Simulation summary

beta-SiC, cadmium substitutional on carbon (Cd_{C}), +4 charge state, 1 × 10²⁰ defects per cm³, excluding phonon scattering by free carriers | HSE06 (partly with r²SCAN force constants) + T-matrix and Boltzmann transport (remark: the same calculation in r2SCAN missed its lab check on dopants that give free carriers; the defect's scattering is probably a little low; from a small supercell, whose images affect the defect strongly; rough, as an atom is too loosely held to be harmonic) | phonon thermal conductivity at 200 K: 225 W/mK | phonon thermal conductivity at 400 K: 152 W/mK | phonon thermal conductivity at 600 K: 115 W/mK